MoNbB$_{4}$ (P6/mmm)
functional: r²SCAN
calculated density: 7.16 g/cm^3
formation energy with respect to competing phases: 92 meV atom⁻¹
cohesive energy: 6.65 eV/atom
DOS at E$_{F}$: 0.39 per eV per atom

ullmannite-type IrBiTe
functional: rev-vdW-DF2
calculated density: 12.32 g/cm^3
formation energy with respect to competing phases: -66 meV atom⁻¹
lab value: IrBiTe (mayingite, Pa-3): density = 12.77 g/cm³ (from X-ray cell)

Hf3C (P63/mmc)
functional: r²SCAN
calculated density: 12.74 g/cm^3
cohesive energy: 7.21 eV/atom
DOS at E$_{F}$: 0.537 per eV per atom

NiCs$_{2}$P (P2$_{1}$/m)
functional: GGA-PBEsol
calculated density: 3.67 g/cm^3
DOS at E$_{F}$: 0.78 per eV per atom

Ca4BiSbO (I4mm)
functional: r²SCAN
calculated density: 4.61 g/cm^3
formation energy with respect to competing phases: -1 meV atom⁻¹
cohesive energy: 4.08 eV/atom

chromium sulfide bromide (CrSBr) (F$\bar{4}$3m)
functional: r²SCAN+rVV10
calculated density: 4.13 g/cm^3
formation energy with respect to competing phases: 34 meV atom⁻¹
cohesive energy: 3.80 eV/atom
lab value: CrSBr (Pmmn): density = 4.148 g/cm³ (single crystal, 100 K, single-crystal XRD)

AlPt (P6$_{3}$/mmc)
functional: r²SCAN
calculated density: 11.10 g/cm^3
formation energy with respect to competing phases: 154 meV atom⁻¹
cohesive energy: 5.59 eV/atom
DOS at E$_{F}$: 0.22 per eV per atom
lab value: AlPt (P213): density = 12.8 g/cm³ (X-ray)

V$_{2}$ZrH$_{6}$ (I4/mmm), nonmagnetic calculation
functional: r²SCAN
calculated density: 5.19 g/cm^3
cohesive energy: 3.58 eV/atom
DOS at E$_{F}$: 0.328 per eV per atom

Cs2HfI6 (P-3m1)
functional: r²SCAN+rVV10
calculated density: 5.20 g/cm^3
formation energy with respect to competing phases: 21 meV atom⁻¹
cohesive energy: 3.32 eV/atom

CdCaF$_{4}$ (R$\bar{3}$m)
functional: r²SCAN
calculated density: 4.78 g/cm^3
formation energy with respect to competing phases: 1 meV atom⁻¹
cohesive energy: 4.48 eV/atom

InPd$_{2}$Ti$_{2}$ (P4/mbm)
functional: r²SCAN
calculated density: 8.26 g/cm^3
formation energy with respect to competing phases: 7 meV atom⁻¹
DOS at E$_{F}$: 0.71 per eV per atom

Ni$_{3}$LiN (Cmcm)
functional: r²SCAN
calculated density: 6.55 g/cm^3
cohesive energy: 4.07 eV/atom
DOS at E$_{F}$: 0.439 per eV per atom

2H-MoS2 (P63/mmc)
functional: r²SCAN+D4
calculated density: 4.88 g/cm^3
formation energy with respect to competing phases: -256 meV atom⁻¹
lab value: density = 4.92 g/cm³ (molybdenite)

Bi$_{2}$Pd$_{3}$Lu$_{3}$As (P$\bar{6}$2m)
functional: r²SCAN
calculated density: 11.60 g/cm^3
formation energy with respect to competing phases: 218 meV atom⁻¹
cohesive energy: 4.48 eV/atom
DOS at E$_{F}$: 0.15 per eV per atom

CaY2H4O2 (I4/mmm)
functional: r²SCAN
calculated density: 3.55 g/cm^3
formation energy with respect to competing phases: 43 meV atom⁻¹
cohesive energy: 4.67 eV/atom

Bi$_{2}$AcNaTe (P4/nmm)
functional: r²SCAN+rVV10
calculated density: 8.25 g/cm^3
formation energy with respect to competing phases: 5 meV atom⁻¹
cohesive energy: 3.53 eV/atom
DOS at E$_{F}$: 0.36 per eV per atom

hexagonal elpasolite AlNaCs$_{2}$F$_{6}$
functional: r²SCAN
calculated density: 4.37 g/cm^3
formation energy with respect to competing phases: -28 meV atom⁻¹
cohesive energy: 4.57 eV/atom

RuTc$_{2}$C (P6$_{3}$/mmc)
functional: r²SCAN
calculated density: 10.76 g/cm^3
cohesive energy: 6.58 eV/atom
DOS at E$_{F}$: 0.817 per eV per atom

α-anhydrous borax
functional: r²SCAN+rVV10
calculated density: 2.35 g/cm^3
formation energy with respect to competing phases: 14 meV atom⁻¹
cohesive energy: 6.20 eV/atom
lab value: density = 2.27 g/cm³ (298 K, crystalline)

AlZnSr$_{2}$Ge$_{2}$ (P$\bar{6}$m2)
functional: r²SCAN
calculated density: 4.55 g/cm^3
formation energy with respect to competing phases: 10 meV atom⁻¹
cohesive energy: 3.32 eV/atom
DOS at E$_{F}$: 0.31 per eV per atom

Sn$_{2}$MgP$_{2}$ (R$\bar{3}$m)
functional: HSE06+D3
calculated density: 5.12 g/cm^3

ZnLi$_{2}$Te$_{2}$ (Ibam)
functional: r²SCAN+rVV10
calculated density: 4.69 g/cm^3
cohesive energy: 2.81 eV/atom

actinium fluoride (AcF$_{3}$) (P6$_{3}$/mmc)
functional: r²SCAN+rVV10
calculated density: 7.88 g/cm^3
formation energy with respect to competing phases: 13 meV atom⁻¹
cohesive energy: 6.24 eV/atom
lab value: AcF3 (LaF3 type, P-3c1): density = 7.88 g/cm³ (X-ray diffraction)

Li$_{3}$RbO$_{2}$ (C2/m)
functional: r²SCAN
calculated density: 3.22 g/cm^3
formation energy with respect to competing phases: 49 meV atom⁻¹
cohesive energy: 3.56 eV/atom

ZrNa$_{6}$O$_{5}$ (I4mm)
functional: r²SCAN
calculated density: 3.23 g/cm^3
formation energy with respect to competing phases: 13 meV atom⁻¹
cohesive energy: 4.27 eV/atom

Rh2GaAl (P4/mmm)
functional: r²SCAN
calculated density: 9.41 g/cm^3
formation energy with respect to competing phases: 0 meV atom⁻¹
cohesive energy: 5.28 eV/atom
DOS at E$_{F}$: 0.27 per eV per atom

Tl4BaV2O8 (I422)
functional: r²SCAN
calculated density: 6.60 g/cm^3
formation energy with respect to competing phases: 165 meV atom⁻¹
cohesive energy: 4.77 eV/atom

TaSeS (P6$_{3}$/mmc)
functional: r²SCAN
calculated density: 7.62 g/cm^3
formation energy with respect to competing phases: 21 meV atom⁻¹
cohesive energy: 5.53 eV/atom
DOS at E$_{F}$: 0.55 per eV per atom

RaSbO$_{3}$ (Fm$\bar{3}$m)
functional: r²SCAN
calculated density: 8.35 g/cm^3
formation energy with respect to competing phases: 65 meV atom⁻¹
cohesive energy: 4.64 eV/atom

FeCuLa$_{2}$O$_{6}$ (Fm$\bar{3}$m)
functional: r²SCAN+U
calculated density: 7.03 g/cm^3
formation energy with respect to competing phases: 37 meV atom⁻¹

SnCaN₂ (R3̄m)
functional: r²SCAN+rVV10
calculated density: 5.98 g/cm^3
formation energy with respect to competing phases: -132 meV atom⁻¹
cohesive energy: 4.52 eV/atom

K$_{4}$Br$_{3}$Cl (Pm$\bar{3}$m)
functional: r²SCAN+rVV10
calculated density: 2.64 g/cm^3
formation energy with respect to competing phases: 7 meV atom⁻¹
cohesive energy: 3.23 eV/atom